Task: estimate the HSE result for a W dopant on an Al site (WAl) in wurtzite aluminum nitride (P63mc, No. 186) (charge +2, spin 1/2, about Cs symmetry, nucleus: N with 1 W at 1.96 Å and 3 Al at 1.96 Å, 1.96 Å from the atom with the most spin).
Answer: ¹⁴N isotropic hyperfine coupling constant -2.48 MHz, dipolar hyperfine coupling T of ¹⁴N (A∥ = A_iso + 2T) 3.33 MHz, ¹⁴N nuclear quadrupole coupling constant -0.82 MHz, electric field gradient asymmetry parameter 0.03, net spin within the atom's Voronoi cell 0.063 electrons and site-projected net spin of p character (PAW sphere) 0.020 electrons